First-principles data

When Hg3Sb2Se3 (R3m) is calculated with r²SCAN+D4, the calculated lowest direct bandgap is 0.33 eV.
We ran r²SCAN+rVV10 on GeS4 (P1, No. 1) (no spin) and found that its calculated lowest direct bandgap is 2.37 eV.
We ran r²SCAN+rVV10 on ZrRh2S5 (R-3c, No. 167) and found that its calculated lowest direct bandgap is 0.92 eV.
We ran HSE06 hybrid DFT on Ba2AgP2O8 (C2/m, No. 12) and found that its calculated lowest direct bandgap is 2.29 eV.